formula  space group  functional  formation energy per atom [eV atom⁻¹]
KCd2AlTe4 (potassium cadmium aluminum telluride)  I-42m  r²SCAN+rVV10  -0.65